According to r2SCAN+rVV10, defect-pyrochlore SrZrO3 (stress-free, space group I4122) (remark: not checked against measurements; the defect-pyrochlore cell's phonons weren't tested) has a mean Sr–X distance (X = bonded atom) of 2.509 angstrom, an ECoN(Sr) of 5.6, a mean Zr–X distance (X = bonded atom) of 2.115 angstrom and an ECoN(Zr) of 6.
According to r2SCAN+rVV10, perovskite SrTiO₃ with 1 Ti replaced by Si in a supercell of 4 formula units (stress-free, space group P4/m) (remark: not checked against measurements) has a mean Sr–X distance (X = bonded atom) of 2.703 angstrom, a d_min of Sr bonds of 2.640 angstrom, an ECoN(Sr) of 11.8, a maximum atomic displacement of Sr relative to its ideal position of 0.04 angstrom, a mean Si–X distance (X = bonded atom) of 1.829 angstrom and a d_min of Si bonds of 1.820 angstrom.
At the r2SCAN+rVV10 level, a SrTiO₃–BaTiO₃ perovskite superlattice with (111) orientation (1 and 1 cation planes in turn, stress-free, space group R3m) (remark: not checked against measurements) shows a mean Sr–X distance (X = bonded atom) of 2.787 angstrom, a d_min of Sr bonds of 2.709 angstrom, an ECoN(Sr) of 11.8, a maximum atomic displacement of Sr relative to its ideal position of 0.11 angstrom, a mean Ba–X distance (X = bonded atom) of 2.793 angstrom and a d_min of Ba bonds of 2.750 angstrom.
According to r2SCAN+rVV10, perovskite SrSnO3 ((111) film at -2% biaxial strain, space group P21/c) (remark: not checked against measurements) has a mean Sr–X distance (X = bonded atom) of 2.637 angstrom, a d_min of Sr bonds of 2.474 angstrom, an ECoN(Sr) of 8.2, a maximum atomic displacement of Sr relative to its ideal position of 0.19 angstrom, a mean Sn–X distance (X = bonded atom) of 2.042 angstrom and a d_min of Sn bonds of 2.036 angstrom.
At the r2SCAN+rVV10 level, Ruddlesden-Popper Sr4Zr3O10 (stress-free, space group P21/c) (remark: not checked against measurements; the Ruddlesden-Popper cell can't hold tilts that may lower it) shows a mean Sr–X distance (X = bonded atom) of 2.635 angstrom, a d_min of Sr bonds of 2.430 angstrom, an ECoN(Sr) of 7, a maximum atomic displacement of Sr relative to its ideal position of 0.19 angstrom, a mean Zr–X distance (X = bonded atom) of 2.095 angstrom and a d_min of Zr bonds of 2.082 angstrom.
According to r2SCAN+rVV10, Zn/Ta-substituted SrTiO₃ in the perovskite structure (1 Ti-site Zn and 2 Ti-site Ta per 8 f.u.) (lowest arrangement found, stress-free, space group P1) (remark: not checked against measurements; its symmetry isn't settled) has a mean Sr–X distance (X = bonded atom) of 2.735 angstrom, a d_min of Sr bonds of 2.569 angstrom, an ECoN(Sr) of 10.9, a maximum atomic displacement of Sr relative to its ideal position of 0.18 angstrom, a mean Ti–X distance (X = bonded atom) of 1.947 angstrom and a d_min of Ti bonds of 1.849 angstrom.
According to r2SCAN+rVV10, Ruddlesden-Popper Sr2TiO4 ((001) film clamped to the lattice of LaNiO3, space group I4/mmm) (remark: not checked against measurements) has a mean Sr–X distance (X = bonded atom) of 2.648 angstrom, a d_min of Sr bonds of 2.482 angstrom, an ECoN(Sr) of 8.8, a maximum atomic displacement of Sr relative to its ideal position of 0.05 angstrom, a mean Ti–X distance (X = bonded atom) of 1.930 angstrom and a d_min of Ti bonds of 1.903 angstrom.